A Ge atom (bonded to 4 O at 1.72 to 1.74 Å; 4.9 Å into the amorphous GeO2 from the interface) in a stack of GeO$_2$-covered Ge(001) was studied in HSE06 (remark: one small model of the interface), where its IAO atomic charge of germanium in the electronic ground state equals 1.67 e.